Simulation summary

AuInS2 (R-3m), +2% uniaxial strain along [0001]; WC; calculated electronic band gap 0.51 eV
ordered Sn<sub>0.5</sub>Si<sub>0.5</sub>P (Cm); TASK; calculated electronic band gap 0.64 eV
ordered In<sub>0.25</sub>Ga<sub>0.5</sub>Al<sub>0.25</sub>P (P-42m), biaxially strained by +1% in the (001) plane; DD-r²SCANH; calculated electronic band gap 2.12 eV
NiAs-type SnIr (P6<sub>3</sub>/mmc), at p = 3 GPa; HSE06; calculated electronic band gap 0.00 eV